At the r²SCAN level, neutral Cs_i in BiCl6CsPb (P312, no. 149) (27-atom cell, from the pure elements) shows an energy of formation of -0.97 eV.
According to r2SCAN+SOC, a neutral Sn vacancy in Ti2Ir2Sn (P4/mbm) (30-atom cell, from the pure elements) (remark: doubtful: it includes the strain energy of another functional's geometry) has an energy of formation of 2.19 eV.